First-principles data

VHgAgO₄ (C2/c) | HSEsol | calculated electronic band gap: 3.0 eV